DFT results

compound & case & theory & remark & result \\
\hline
low-density amorphous InGaZnO4 (5.24 g/cm³) & O atom (neighbours Ga at 1.84 Å (which has 3 O), Ga at 1.85 Å (4 O), Zn at 2.13 Å (4 O); 3.4 Å from the defect) at an O vacancy holding one H (charge 0; as H on metal; the missing O was bonded to 2 Ga and 1 Zn; nearest metals Zn at 1.6 Å, Ga at 1.9 Å, Ga at 2.7 Å, Zn at 2.8 Å and Zn at 3.6 Å) & LAK on r2SCAN geometries & a learned potential made the glass; this form is never the stable one in HSE06 & s-projected atomic spin population (PAW sphere) 0.005 electrons; p contribution to the atom's net spin in its projector augmented-wave (PAW) sphere 0.061 electrons \\
amorphous phase of In-Ga-Zn-O with 1:3:6 cation stoichiometry & H atom (neighbours Ga at 1.59 Å (which has 3 O), Zn at 1.72 Å (4 O); nearest O at 2.29 and 2.48 Å) at an O vacancy with one H 4.0 Å away (charge 0; as H on metal; the missing O was bonded to 1 Ga and 3 Zn; the metals nearest to the vacant site are Zn at 1.6 Å, Zn at 1.7 Å, Zn at 1.8 Å, Zn at 3.5 Å and Zn at 3.5 Å) & r2SCAN meta-GGA & a learned potential made the glass; this form is never the stable one in HSE06 & s-projected atomic spin population (PAW sphere) 0.004 electrons \\
amorphous phase of In-Ga-Zn-O with 2:3:1 cation stoichiometry & In atom (neighbours O at 2.07, 2.08, 2.09, 2.24, 2.25 and 2.41 Å; nearest metal Ga at 3.09 Å; 7.07 Å from the defect) at an O vacancy holding one H (charge 0; as H on metal; the missing O was bonded to 1 In and 2 Ga; nearest metals Ga at 1.7 Å, In at 2.2 Å, Ga at 2.4 Å, Ga at 3.4 Å and Ga at 3.8 Å) & LAK on r2SCAN geometries & a learned potential made the glass; this form is never the stable one in HSE06 & s-projected atomic spin population (PAW sphere) 0.002 electrons; p contribution to the atom's net spin in its projector augmented-wave (PAW) sphere 0.003 electrons; d contribution to the atomic spin moment inside the PAW sphere 0.002 electrons \\
amorphous ternary oxide containing gallium and zinc in a mole ratio of 2 to 1 & O atom (neighbours Ga at 1.87 Å (which has 4 O), Ga at 1.90 Å (5 O), Ga at 1.91 Å (3 O); 4.31 Å from the defect) at an O vacancy holding one H (charge 0; as H on metal; the missing O was bonded to 2 Ga and 2 Zn; nearest metals Zn at 1.9 Å, Ga at 2.0 Å, Zn at 2.4 Å, Ga at 2.4 Å and Zn at 3.4 Å) & HSE06 on r2SCAN geometries & a learned potential made the glass; it may ionize in a larger cell; this form is never the stable one in HSE06 & s-projected atomic spin population (PAW sphere) 0.014 electrons; p contribution to the atom's net spin in its projector augmented-wave (PAW) sphere 0.069 electrons \\
amorphous phase of In-Ga-Zn-O with 1:1:2 cation stoichiometry & H atom (neighbours Zn at 1.63 Å (which has 2 O), Ga at 1.77 Å (4 O); nearest O at 2.38 and 2.54 Å) at an O vacancy with one H 2.1 Å away (charge 0; as H on metal; the missing O was bonded to 1 In, 1 Ga and 2 Zn; the metals nearest to the vacant site are Zn at 1.6 Å, Zn at 1.9 Å, In at 2.2 Å, Ga at 3.0 Å and Ga at 3.5 Å) & r2SCAN meta-GGA & a learned potential made the glass; it may ionize in a larger cell; this form is never the stable one in HSE06 & s-projected atomic spin population (PAW sphere) 0.023 electrons \\